First-principles data

zinc blende gallium monoarsenide [F-43m], substitutional Ag on the Ga site (AgGa); r2SCAN (remark: this charge state isn't settled); minimum Ag–As interatomic distance in charge state 0: 2.51 Å; displacement of Ag from the lattice site in charge state 0: 0.02 Å
zinc-blende AlAs [F-43m], Ag on Al's site; r2SCAN; minimum Ag–As interatomic distance in charge state 0: 2.53 Å; displacement of Ag from the lattice site in charge state 0: 0.05 Å; minimum Ag–As interatomic distance in charge state -1: 2.52 Å; displacement of Ag from the lattice site in charge state -1: 0.03 Å; minimum Ag–As interatomic distance in charge state -2: 2.52 Å; displacement of Ag from the lattice site in charge state -2: 0.06 Å